{"formula": "Ca3MnN3", "sg": "R-3c", "xc": "r²SCAN", "energy of formation [eV per atom]": -0.91}
{"formula": "kesterite-type copper cadmium tin sulfide(102) surface", "xc": "r²SCAN+rVV10", "remark": "may be polar", "surface energy [J/m²]": 0.68}
{"formula": "Nb3MoN6", "sg": "P2_1/m", "xc": "r²SCAN", "net moment [μB per atom]": 0.00}
{"formula": "Nd4Ni4In", "sg": "Immm", "xc": "r²SCAN", "density [g/cm³]": 7.76, "energy above competing phases [meV/atom]": 5, "states at Fermi level [per eV per atom]": 0.72}